Simulation summary

- AgCuAl2O4 [P-6m2]: PBEsol formation energy from the elements -2.11 eV per atom